| Crystal | Space group | Case | Method | Remark | Result |
|---|---|---|---|---|---|
| SiH3SiH2 adsorbed on Mo(321) precovered with 10.8 F per nm² | - | 1.11 nm² cell | optB88-vdW//rev-vdW-DF2 | the same calculation in rev-vdW-DF2 missed its lab check on clean surfaces; an adsorbed state may be short-lived | formation energy with SiH4(g) and H2(g) as reference states -0.73 eV |
| hexagonal La2O3 | P-3m1 | Sc on La's site, charge -1, spin 1/2, about Cs symmetry, nucleus: Sc with 4 O at 2.00 to 2.02 Å, part of the defect, 3.52 Å from the atom with the most spin | r²SCAN on HSE06 geometries | the cell is far too small for this state | integrated spin magnetization in the atom's Voronoi volume 0.013 electrons |
| monoclinic HfO2 | - | complex of a La substitutional on Hf and a Zr substitutional on Hf (La_{Hf}–Zr_{Hf}), net spin 1 μB at charge 0 and 0 μB at charge -1 | DD-r²SCAN | the host also self-traps holes; from an extrapolated curve; such barriers missed their lab check, and real ones can be far lower | classical barrier to hole trapping by the defect in charge state -1, from configuration-coordinate curves 0.00 eV; non-radiative hole-capture barrier by Marcus theory, starting from charge state -1 0.01 eV |
| Al(CH3)2Cl adsorbed on Al-terminated RuAl(100) precovered with 2.5 Me-amd per nm² | - | 1.61 nm² cell, Me-amd: N,N'-dimethylacetamidinate | r²SCAN+rVV10//rev-vdW-DF2 | the same calculation in rev-vdW-DF2 missed its lab check on clean surfaces; the clean surface's cell may differ in width | ΔE_ads relative to the clean surface (positive = weaker adsorption) 0.29 eV |
| adsorbate-free AlN(10-10) | - | band of the antisymmetric Al-N stretch of N bonded to three Al and Hf (the 2nd highest in wavenumber of 3 such; one mode per cell) at the reacting site after the step Hf(NMe2)4 → Hf(NMe2)3* + NMe2*, 0.9 nm² cell | HSE06-D3(BJ) | the product may have lower forms | bond length averaged over the stretching bonds 1.887 Å |
| the reaction CH3CH2OH* → CH3CHOH* + H* on Ir(111) precovered with 7.8 CO per nm² | - | 1.03 nm² cell | optB88-vdW//rev-vdW-DF2 | not checked against measurements; the layer rearranges into a higher form than its reference, and a lower one may exist | ΔE of reaction with adsorbates at infinite separation 0.26 eV |
| orthorhombic Hf0.5Zr0.5O2(100)/amorphous SiO2 stack | - | O vacancy with added Cl (charge +3; 0.5 Å into the amorphous SiO2 from the interface; nearest its centre are Cl at 0.0 Å, O at 1.7 Å and O at 2.4 Å) in a stack | PBEsol on HSE06 geometries | atoms' shifts narrowly missed their lab check; one small model of the interface; the alloy is an ordered stand-in | defect-induced O 1s XPS binding energy shift in the initial-state approximation for an atom located 3.5 Å from the center of the defect, ranked 3rd of the 4 types there in descending order of value 0.69 eV; defect-induced ΔE_B(O 1s) (initial state, one atom 3.5 Å from the defect center, 2nd highest of 4 distinct values there) 0.86 eV; defect-induced initial-state O 1s binding-energy shift for one atom 3.5 Å from the defect center (highest value among 4 site types at that distance) 1.11 eV |
| pristine Al(111) | - | ordered monolayer of the phosphonic acid C10H6F17O3P (R-PO(OH)2 → RPO3* + H2, R = 1H,1H,2H,2H-perfluorodecyl), 3.63 molecules per nm², 1 per cell | optB88-vdW on rev-vdW-DF2 geometries | not checked against measurements; a thicker slab binds a little more weakly | monolayer formation energy per molecule from the uncoated substrate and the vapor (negative values favorable) -4.62 eV |
| R3m-phase InGaZnO4 doped on the Zn site at Sr/(Sr + Zn) = 11.1 at.% (1.4×10²¹ Sr atoms/cm³) | - | crystal with Ga and Zn in separate layers, periodic array of neutral dopants, at the undoped r2SCAN lattice, no spin-orbit coupling | LAK on r²SCAN geometries | the same calculation in HSE06 missed its lab check | calculated doping-induced band gap change between the host-like band edges 0.155 eV |
| C absorbed interstitially below the ferromagnetic Ni(111) surface | - | 2.1 C atoms/nm², most stable site up to 2.15 Å deep | rev-vdW-DF2 | - | C local vibrational mode (LVM) frequency, lowest of three, host frozen 607 cm^-1; median of the three carbon vibration frequencies in the rigid-lattice approximation 609 cm^-1; C vibrational frequency (highest of three modes, frozen lattice) 639 cm^-1 |
| cubic Y2O3 | - | V_{O}-mediated F_{O} diffusion, path: the lowest for long-range travel, charge +3 | HSE06 | the pair may not be bound; a rival form or path lies close; not checked against measurements | pressure derivative of the migration barrier, dE_m/dP 3.3 Å3; rate of change of the diffusion barrier with equibiaxial tensile strain in the (001) plane, lowest value over orientations -122 meV/%; biaxial strain sensitivity of the activation energy for migration, (001) plane, tension positive, signed maximum over orientations 41 meV/%; min. dE_m/dε over orientations (uniaxial stress ∥ [110], tensile ε > 0) -56 meV/%; maximum strain derivative of the migration barrier over orientations, uniaxial stress along [110] (tensile strain positive) 18 meV/% |
| α-CaF2 | - | complex of an Y substitutional on Ca and a Ca vacancy (Y_{Ca}–V_{Ca}), in its lowest form at each charge | HSE06 | not checked against measurements | relaxation volume for q = -1, E_F at the VBM 11.0 Å3; relaxation volume ΔV_rel of the -1 charge state, Fermi energy at the conduction band edge -1.2 Å3; (dE_f/dε_∥)_min over orientations, (001) biaxial strain, tension positive, q = -1, E_F = E_VBM -90 meV/%; maximum dE_f/dε over defect orientations for biaxial tensile strain in the (001) plane, q = -1, E_F at the VBM -82 meV/%; minimum ∂E_form/∂ε over orientations, uniaxial tension along [110] with lateral relaxation, charge state -1, Fermi level at E_v -28 meV/%; formation energy change per unit tensile strain under [110] uniaxial stress, highest value over orientations, q = -1, E_F at the valence band maximum -19 meV/% |
| SiH2I2* on NbSi2(10-12) (Si-terminated) with 16.3 F per nm² pre-adsorbed | - | 1.53 nm² cell | r²SCAN+rVV10//rev-vdW-DF2 | the same calculation in rev-vdW-DF2 missed its lab check on clean surfaces; the surface itself rearranges; it may split as it lands; an adsorbate has partly split; an adsorbed state may be short-lived; the layer has a lower arrangement that the search missed; may include a further rebuilding of the surface; it binds differently on the clean surface | ΔE_ads relative to the clean surface (positive = weaker adsorption) 1.15 eV |
| gas-phase silylation Ni(tmeda)Cl2 + SiH2Cl2 → Ni(SiHCl2)(tmeda)Cl + HCl | - | tmeda: tetramethylethylenediamine | transition-state theory with Eckart tunneling on ωB97M-V//ωB97X-D3(BJ) (ωB97X-V for some structures) | not checked against measurements; needs a change of spin, so may be far slower | log10 of the per-collision reaction efficiency for the triplet channel at 100 °C in the high-pressure limit -24.4; log10 of the per-collision reaction efficiency for the triplet channel at 200 °C in the high-pressure limit -20.6; log10 of the per-collision reaction efficiency for the triplet channel at 300 °C in the high-pressure limit -18.0; log10 of the per-collision reaction efficiency for the triplet channel at 400 °C in the high-pressure limit -16.2 |
| bixbyite In2O3 | - | Os substitutional on In (Os_{In}), charge +1, spin 1, on the In site with 6 O at a mean 2.18 Å, about Ci symmetry, nucleus: Os with 6 O at 1.99 to 2.05 Å, part of the defect and with the most spin | PBEsol on HSE06 geometries | transition-metal guests' couplings missed their lab check; the orbital term is left out, and may be large; the isotropic part lacks core polarization | axial part b of the ¹⁸⁹Os hyperfine interaction (A∥ = a_iso + 2b) 29.1 MHz |
| non-crystalline In–Ga–Zn oxide with [In]:[Ga]:[Zn] = 2:1:3 | - | O atom (bonded to 1 In, 1 Ga and 1 Zn; 3.95 Å from the defect) at interstitial H (charge -1; as a hydroxyl; nearest metals Zn at 2.5 Å, Ga at 2.7 Å, Zn at 2.7 Å, In at 2.9 Å and In at 2.9 Å) | r2SCAN | not checked against measurements; a learned potential made the glass; it may ionize in a larger cell; metals trap two of the electrons, and in HSE06 such forms are almost never as stable as charge +1; includes a lasting rearrangement of the glass; without the cell's charged background, about 0.2 eV higher per unit of positive charge; with the core hole its sign may differ | O 1s XPS binding energy shift (initial-state approximation) referenced to the mean of all O sites in the defect-free film -0.15 eV; O 1s binding energy shift in the initial-state approximation, relative to the same atom without the defect -0.35 eV |
| 4H-SiC | P63mc | Al on Si's site next to Be on Si's site, 4H polytype, charge 0, spin 1/2, on the hexagonal site of Si and the quasi-cubic site of Si, about Cs symmetry, nucleus: C with 1 Be at 1.74 Å, 2 Si at 1.85 Å and 1 Al at 2.08 Å, 3.05 Å from the atom with the most spin | PBEsol on HSE06 geometries | the ground state is unsure; a mean over unlike nuclei or directions; may be spin-contaminated; rough, as it's sensitive to the k-mesh | ¹³C isotropic hyperfine parameter a_iso 4.27 MHz; ¹³C anisotropic hyperfine parameter b (A∥ = a + 2b) -3.63 MHz |
| amorphous InGaZnO4 of low density (4.75 g/cm³) | - | O atom (neighbours Ga at 1.84 Å (which has 4 O), In at 2.11 Å (6 O), In at 2.20 Å (5 O)), defect-free, quenched sample 7, 1 eV broadening, energy scale calibrated to ZnO's measured peak | r²SCAN with half a core hole | such values missed their lab check; a learned potential made the glass | O K-edge absorption onset at a cross section of 0.25 Mb 531.99 eV; centre of gravity of the oxygen K-edge X-ray absorption spectrum over 528–548 eV 538.65 eV; energy of the 1st of 4 peaks in the oxygen K-edge X-ray absorption spectrum 533.9 eV; O K-edge XAS peak position (peak 2 of 4) 537.5 eV; photon energy at the 3rd of 4 O K-edge absorption maxima 539.4 eV; oxygen K-edge absorption peak energy (4th of 4 peaks) 543.7 eV |
| the reaction CH2N* → HCN* + H* on Al/Cu-terminated θ-CuAl2(101) | - | - | r²SCAN+rVV10//rev-vdW-DF2 | not checked against measurements | ΔE of reaction with adsorbates at infinite separation 0.42 eV |
| hydroxylated α-Al2O3 (0001) with a bridging OH density of 15.3 nm⁻² | - | reaction O-H* + Ta(OEt)5 → O-Ta(OEt)4* + EtOH (first ligand exchange), 1.37 nm² cell | r²SCAN+rVV10 | - | post-reaction bond distance R(Ta-O) of the newly formed bond 1.88 Å |
| protolytic cleavage of a ligand from AlH(CH3)2 by CH3C(O)OH yielding Al(CH3C(O)O)(CH3)2 and H2 in the gas phase | - | - | PBE0-D3(BJ)//ωB97X-D3(BJ) | the same calculation in ωB97M-V missed its lab check on activation energies | ΔH‡ (298 K, singlet path, vs. separated reactants) -123.6 kJ/mol |
| elementary step HCOOH(ad) → COOH(ad) + H(ad) on acac-modified Rh(111) (ligand density 1.9 nm⁻²) | - | 1.57 nm² cell, acac: acetylacetonate | harmonic transition-state theory on rev-vdW-DF2 | this method missed its lab check on clean surfaces' barriers; any barrier to entering the layer is left out | common logarithm of the reaction probability per surface collision from the gas phase at 300 °C, layer blocking not included -0.3 |
| ordered Mg0.5Zn0.5Se | P-4m2 | Sc substitutional on Mg (Sc_{Mg}), an ordered alloy | r²SCAN+rVV10 | - | number of unpaired electrons per defect of charge +1 0.0; number of unpaired electrons per defect of charge 0 1 |
| cubic ZnS | - | interstitial Ta atom (Ta_{i}) | HSE06 | a lower state may be missing; this method missed its lab check on levels | photoluminescence linewidth at 300 K for recombination of a valence-band hole with the defect in charge state +1 0.43 eV |